First-principles data

Crystal & Space group & System & Method & Result \\
\hline
Cu2SSe & P3m1 & - & PBE & electronic DOS in a window of about ±0.4 eV centered on the Fermi energy 0.340 states/eV per atom \\
HfZrTaN$_{3}$ & No. 156 & at 20 gigapascals & PET-MAD-S 1.6 (machine-learned potential) & volume per atom 10.7 Å³/atom \\